First-principles data

F/Al3Ti(110) (adatom, Al-terminated surface, preadsorbed C at 10.7 nm⁻²), simulation cell of 1.4 nm² in the surface plane by rev-vdW-DF2 (remark: the surface itself rearranges; the layer rearranges into a lower form than its reference; the layer has a lower arrangement that the search missed; may include a further rebuilding of the surface) → shortest F-Al distance (adsorbate F, surface Al) 1.87 Å